DFT results

orthorhombic Bi₂AlIn in Amm2 | PBEsol | theoretical band gap: 0.00 eV
monoclinic BiSbTe₃ in P2/m, two-dimensional structure, 2 ML | HSE06@PBE | theoretical band gap: 0.70 eV